In2Al2PAs3 (#156), +2.4% (10-10) biaxial strain, out-of-plane dimension fixed
functional: HSE06
computed bandgap energy: 1.11 eV

antiperovskite Ti3InC (#221)
functional: PBEsol+DMFT
computed bandgap energy: 0.00 eV

Pb4Zn2SeTe5 (#156)
functional: GGA-PBEsol
computed bandgap energy: 0.00 eV

TiNbSe4 (#10), biaxially strained by +1% in the (001) plane
functional: r2SCAN+D3(BJ)
computed bandgap energy: 0.00 eV

WMo3 (#12)
functional: HSE06
computed bandgap energy: 0.00 eV

In2GaAsPSb (#1)
functional: HSE06
computed bandgap energy: 0.48 eV

Ga3BP4 (#115), biaxially strained by +2.25% in the (001) plane
functional: HSE06
computed bandgap energy: 1.36 eV

NbWPd2 (#47)
functional: r²SCAN
computed bandgap energy: 0.00 eV

CuNbVO6 (P1)
functional: M05
computed bandgap energy: 4.03 eV

Cs3RbTe4 (Pm)
functional: HSE06
computed bandgap energy: 1.77 eV

MoFe3 (I4/mmm)
functional: PBEsol+SOC
remark: doubtful
computed bandgap energy: 0.00 eV

ZrSn2S4Se2 (#8), biaxially strained by -0.75% in the (010) plane
functional: HSE06+D3(BJ)
computed bandgap energy: 1.07 eV